Task: estimate the DFT-r2SCAN result for Cu5AuSn2 [Amm2].
Answer: maximum distance from Sn to its first-shell neighbors 2.997 Å

Task: estimate the DFT-r2SCAN result for ordered Cu2Sn0.5Ge0.5Te3 [Cm] (+0.5% uniaxial strain along [010]).
Answer: maximum distance from Sn to its first-shell neighbors 2.861 Å and average strain perpendicular to the loading direction -0.146 %

Q: What does DFT-r2SCAN give for ordered Hf0.5Zr0.5SnS4 [C2/m] (-2.4% biaxial strain in the (001) plane)?
A: The maximum distance from Sn to its first-shell neighbors is 2.606 Å and the lattice strain perpendicular to the (001) planes is 1.043 %.

Task: estimate the DFT-r2SCAN result for Ir2SnPb7 [Cm] (+1.5% biaxial strain in the (001) plane).
Answer: maximum distance from Sn to its first-shell neighbors 2.726 Å and lattice strain perpendicular to the (001) planes -1.056 %